Compound  Space group  System  Functional  Remark  Result  measured
Ga1 In3 S2 Se2  Cm, No. 8  under an applied pressure of 1.5 GPa  rVV10  -  lowest zone-centre optic mode frequency (negative when imaginary) 45.80 cm⁻¹  -
Al3 Cu1 Pd2  P4/mmm, No. 123  -  PET-OMat-S (machine-learned potential)  -  volume per atom 14.2 Å^3/atom  -
Zr4GaC2S  P-6m2  -  HSE06  -  electronic density of states near the Fermi level (within about 0.2 eV) 0.196 states/eV per atom  -
I6 Sn1 Tl1 Y1  P312, No. 149  -  PBE0  -  computed lowest direct band-gap energy E$_{dir}$ 4.213 eV  -
AgInGeSe4  I-4  -  r2SCAN+D3(BJ)  -  computed electronic band gap 1.39 eV  AgInGeSe4 (tetragonal): band gap = 1.58 eV
Y3Ru2In  P4/mmm  -1% biaxial strain in the (110) plane  SevenNet-l3i5 (machine-learned potential)  -  lowest zone-centre optic mode frequency (negative when imaginary) 45.60 cm⁻¹  -
Cu1 O3 Ta1  R-3c, No. 167  -  N12  -  volume per atom 10.8 Å^3/atom  -
C2 Ga1 Si1 V4  P-6m2, No. 187  -  PBEsol  without LO-TO splitting  highest phonon wavenumber at q = 0 (without LO–TO splitting) 711 cm⁻¹  -
ScTaO4  C2/c  -  r²SCAN  -  lowest zone-centre optic mode frequency (negative when imaginary) 105.7 cm⁻¹  -
Hf1 O8 Si1 Sn2  Cmm2, No. 35  -  optB88-vdW  -  computed lowest direct band-gap energy E$_{dir}$ 2.155 eV  -
Ag1 F6 K1  R-3m, No. 166  -  r2SCAN+D4  -  ΔH$_{f}$ -1.51 eV atom⁻¹  -
Al2 La1 Ni2 Sc1  P-3m1, No. 164  -  r²SCAN  -  density ρ 5.186 g/cm3; mean distance to the closest neighbouring atom 2.691 Å; lattice parameter a 4.336 Å; c lattice constant 6.984 Å; average distance from the Al site to its 10 nearest neighbors 2.853 Å  -
Ga1 Ni2 Ti3  P4/mmm, No. 123  -  BEEF-vdW  -  volume per atom 14.5 Å^3/atom  -
Br6 Cd1 Pb1  R-3, No. 148  -  HSE06  -  computed lowest direct band-gap energy E$_{dir}$ 1.161 eV; hole eff. mass (directional harmonic avg.) 0.764 m0; polycrystalline shear modulus in the Voigt-Reuss-Hill approximation 9.27 GPa; polycrystalline Young's modulus (Hill) 23.63 GPa; elastic modulus C$_{11}$ 25.18 GPa; elastic modulus C$_{12}$ 8.06 GPa  -
As1 Ca2 Cl1  P4/mmm, No. 123  -  vdW-DF2  -  polycrystalline shear modulus in the Voigt-Reuss-Hill approximation 28.63 GPa; polycrystalline Young's modulus (Hill) 69.56 GPa; elastic modulus C$_{11}$ 71.89 GPa; elastic modulus C$_{12}$ 25.63 GPa; elastic modulus C$_{13}$ 13.17 GPa  -
Cu2PSe4  I-42m  -  HSE06  -  computed electronic band gap 0.00 eV  -